Computed values

Formula  Space group  Case  Functional  Remark  Result  expt.
Se₃S₂  Cc  -  vdW-DF-cx  -  mean electron effective mass 0.72 m_e  -
Al₂NAs  Pmma  -  LDA  -  calculated band gap 0.00 eV  -
Cr₂Pt₂AgAu₃  Fmmm  -  r2SCAN+rVV10  -  formation energy -0.10 eV/atom  -
4H-Ge  -  -  PBEsol  -  elastic constant C44 39.09 GPa; Poisson's ratio (Hill average) 0.218; Vickers hardness (empirical estimate) 6.868 GPa; longitudinal speed of sound in a polycrystal 4.882 km/s; transverse speed of sound in a polycrystal 2.931 km/s; elastic Debye temperature 340.5 K  Ge (Fd-3m): Poisson's ratio = 0.28, microindentation hardness = 7.644 GPa, longitudinal speed of sound = 5400 m/s, transverse speed of sound = 3.26 km/s; Ge (diamond, Fd-3m): Debye temperature = 370 K (0 K)
TlKIn₂O₂  Cm  under 2 GPa  r2SCAN  -  longest distance from Tl to its first shell of neighbours 3.722 Å; change in volume -6.523 %  -
alpha-PbO2-type SnO₂  -  uniaxial strain ∥ [001]: +2.4%  TASK  -  median energy of the optical transitions 11.14 eV  -
CeNF  R-3m  +3.6% shear strain between [1-100] and [0001]  PBEsol  -  energy relative to the unstrained cell 3.908 meV/atom; shear stress 2.467 GPa  -
Li₃PSe₄  Pmn2₁  (010) biaxial strain, ε = -1.6%  HISS  doubtful  hole mass (harmonic mean over directions) 1.183 m_e  -
AgIr2Cu21  P2/m  -  HSE06  -  calculated band gap 0.00 eV  -
MgBeSnPbP₄  Aem2  -  r2SCAN  -  volume 22.9 Å³/atom  -
MgPtNiIn  F4̄3m  uniaxial strain ∥ [111]: +2%  vdW-DF3-opt2  -  calculated band gap 0.00 eV  -
MnO  P6₃mc  -  r2SCAN  -  density 4.330 g/cm³; mean distance to the nearest neighbour 2.065 Å; lattice constant a 3.402 Å; lattice constant c 10.86 Å; mean distance from the Mn site to its 4 nearest neighbours 2.068 Å  MnO (manganosite, Fm-3m): density = 5.365 g/cm³ (from cell volume)